Calculated properties

| crystal | symmetry | case | theory | remark | surface energy [J/m²] |
|---|---|---|---|---|---|
| CePtSi2 | Cmcm | (111) surface | r2SCAN | - | 1.37 |
| Au2Cd3In | P3m1 | (0001) surface | r2SCAN | - | 0.44 |
| ErFe6Ge6 | P6/mmm | (10-10) surface | r2SCAN | - | 1.34 |
| orthorhombic SmAlO3 | - | (001) surface | r2SCAN | - | 1.81 |
| Sc2GaS | Cmcm | (010) surface | r2SCAN+rVV10 | - | 0.92 |
| ScMg2Zn | F-43m | (331) surface | r2SCAN | - | 1.15 |
| MnV2O5 | Cmcm | (010) surface | r2SCAN | - | 0.77 |
| LuCd4O(BO3)3 | Cm | (001) surface | r2SCAN | - | 0.92 |
| TlHfTe2 | P-3m1 | (10-12) surface | r2SCAN+rVV10 | - | 0.46 |
| Li3Zn3ScTi5O16 | P2_1 | (010) surface | r2SCAN | may be polar | 1.20 |
| Sr2MgUO6 | P2_1/c | (11-3) surface | r2SCAN | - | 1.13 |
| MoSb14O24 | P1 | (001) surface | r2SCAN | - | 0.11 |
| Cd2SiTe4 | I-4 | (112) surface | r2SCAN+rVV10 | - | 0.52 |
| YCo2B2C | I4/mmm | (101) surface, without spin polarization | PBEsol | - | 2.61 |
| La2Y2O | P4/mmm | (112) surface | r2SCAN+rVV10 | - | 1.16 |
| CdSiP2 | I-42d | (103) surface | r2SCAN+rVV10 | - | 1.08 |